cubic perovskite BaTiO3 by GW (G0W0@PBE) → calculated Eg (direct) 3.193 eV; vs measured: band gap = 3.41 eV (thermal gap from high-temperature equilibrium conductivity (above 600 C), conductivity minimum vs PO2)
ordered Cd0.5Zn0.5O in P3m1, #156, +2% biaxial strain in the (0001) plane by GW (G0W0@PBE) → calculated Eg (direct) 0.598 eV